First-principles data

Task: estimate the PBEsol, quasi-harmonic to first order result for LaMg2Ni9 in R-3m.
Answer: mean linear thermal expansion at 300 K by PBEsol 11.4 10⁻⁶/K, mean linear thermal expansion from 300 to 1000 K by PBEsol 12.4 10⁻⁶/K, mean Grüneisen parameter at 300 K by PBEsol 1.63 and thermal pressure coefficient at 300 K by PBEsol 4.88 MPa/K